Computed values

Calculations on the recoil ejection of O from the surface of bare tetragonal SrTiO3(001), TiO2-ended (kick along the outward normal to the O atom, which has 2 O-Sr and 2 O-Ti bonds to the surface and is outermost, 1.21 nm² cell at 0 K) with r²SCAN molecular dynamics (remark: not checked against measurements) yield an estimated outward kinetic energy of the ejected O atom after a recoil of 10.23 eV of 0.09 eV, an estimated outward kinetic energy of the ejected O atom after a recoil of 10.79 eV of 0.63 eV and an estimated outward kinetic energy of the ejected O atom after a recoil of 12.63 eV of 2.57 eV.